Simulation summary

Task: estimate the r²SCAN result for Ga on InGaP2(001).
Answer: interface energy 0.708 J/m²

Q: What does r²SCAN give for Gd on top of In2AsP(001)?
A: The interface energy is -3.75 J/m².

Q: What does r²SCAN give for Gd on top of GaAs(110)?
A: The interface energy is -3.02 J/m².

Task: estimate the r²SCAN result for CoSi on top of ZnSe(110).
Answer: interface energy 1.96 J/m²

Q: What does r²SCAN give for Sc3Si5 on top of CdTe(001)?
A: The interface energy is -0.291 J/m².

Q: What does r²SCAN give for PdGe on CdSe(0001)?
A: The interface energy is 0.887 J/m².

Task: estimate the r²SCAN result for YSi on top of CdSe(0001).
Answer: interface energy -1.05 J/m²

Task: estimate the r²SCAN result for Zn on top of InAlAs2(110).
Answer: interface energy 0.655 J/m²